Computed values

PBE predicts that a $\mathrm{Fe_{Mo}}$ center in a sheet of MoSe$_2$ (molybdenum diselenide) (25% Fe) has an E$_{vac}$ − E$_{VBM}$ of 4.68 eV.